In$_2$NP (P$\bar{4}$m2, tetragonal)
functional: GGA-PBE
bulk modulus B: 82 GPa

Al$_3$In intermetallic (Pm$\bar{3}$m, cubic)
functional: GGA-PBE
bulk modulus B: 59 GPa

AlInSb$_2$ (aluminum indium antimonide) (P$\bar{4}$m2, tetragonal)
functional: PBE+D4
bulk modulus B: 49 GPa

Fe$_3$Ge$_2$Rh$_3$Si (P$\bar{6}$, hexagonal)
functional: SevenNet-l3i5 (machine-learned potential)
bulk modulus B: 169 GPa

GeO$_8$SiSn$_2$ (C2, monoclinic)
functional: SevenNet-0 (machine-learned potential)
bulk modulus B: 10 GPa

Cs2AlGaS4 (C2)
functional: SevenNet-l3i5 (machine-learned potential)
bulk modulus B: 12 GPa

Sn$_5$Si$_3$ (tin silicide) (P$\bar{4}$3m, cubic)
functional: LDA
bulk modulus B: 60 GPa

GeHfN$_8$Si$_3$Sn (Pm, monoclinic)
functional: PET-MAD-S 1.6+D3(BJ) (machine-learned potential)
bulk modulus B: 139 GPa

ScInAl$_2$O$_6$ (scandium indium aluminum oxide) (R3, rhombohedral)
functional: r²SCAN
bulk modulus B: 193 GPa

Cd$_2$HfZrO$_6$ (cadmium hafnium zirconium oxide) (R3, rhombohedral)
functional: MACE-MPA-0 (machine-learned potential)
bulk modulus B: 129 GPa

Nb$_2$TiMoS$_8$ (niobium titanium molybdenum sulfide) (Pm, monoclinic)
functional: PET-MAD-S 1.6 (machine-learned potential)
bulk modulus B: 76 GPa

Ge$_3$N$_8$Sn$_3$ (P$\bar{6}$, hexagonal)
functional: MACE-MPA-0 (machine-learned potential)
bulk modulus B: 121 GPa